compound  space group  system  functional  volume per atom [Å^3/atom]
TiNbRu4IrAl3  Amm2  -  GGA-PBEsol  14.0
GeSi7  Cm  +2.4% biaxial strain in the (001) plane  GGA-PBEsol  21.1